DFT results

r²SCAN run on SiGe in P-6m2, (0001) surface, 12.9 Å film, hydrogen-capped finished: distance between the film's outermost nuclei other than H = 10.39 Å, shortest distance between two atoms other than H = 2.365 Å